Calculations on a PdLaGe₂Si(1 0 0) slab (I4mm) (thickness t = 8.9 Å) with r²SCAN+D3(BJ)-ATM yield a density of states within about 0.2 eV of the Fermi level of 0.317 states/eV per atom.
Calculations on a neutral beryllium vacancy defect (VBe) in Cu₂BeCl₄ (I-42m) (35-atom host supercell) with GGA-PBEsol yield a net spin moment of the cell of 1.929 μB and a largest spin moment on one atom of 0.158 μB.